Simulation summary

monoclinic (P21/c) Hf0.5Zr0.5O2 with C on 1.56% of the anion sites and compensating vacancies on 1.56% of the O sites (stress-free, one quasi-random Hf16Zr16CO62 cell) was studied in r2SCAN+rVV10, where its effective coordination number of Hf equals 6.6, its mean bond length of Hf equals 2.127 Å, its effective coordination number of Zr equals 6.6, its mean bond length of Zr equals 2.142 Å, its effective coordination number of O equals 3.4 and its mean bond length of O equals 2.135 Å. the antipolar Pbca phase of Hf0.5Zr0.5O2 (clamped to the polar phase's (011) plane at +3% biaxial strain, in its own lowest orientation, one quasi-random Hf16Zr16O64 cell) was studied in r2SCAN+rVV10, where its effective coordination number of Hf equals 6.8, its mean bond length of Hf equals 2.159 Å, its effective coordination number of Zr equals 6.8, its mean bond length of Zr equals 2.170 Å, its effective coordination number of O equals 3.4 and its mean bond length of O equals 2.163 Å.